Computed values

At the r2SCAN+U, with Nd³⁺ and U = 8 eV level, Th3P4-type Nd3S4 (U: 8, valence: 3) shows a r2SCAN+U energy of the highest occupied 4f state of -8.6 eV and a lowest-lying empty 4f level position calculated with r2SCAN + Hubbard U of 1.6 eV.